DFT results

CsCuCdO2 [P2/c]
functional: r2SCAN shifted to the HSE06 gap
long-wavelength index of refraction: 2.01
electronic part of the relative permittivity (ε_el): 4.02
index of refraction n for 589 nm light: 2.09
double refraction at long wavelengths: 0.147
double refraction for 589 nm light: 0.185
reciprocal dispersive power: 15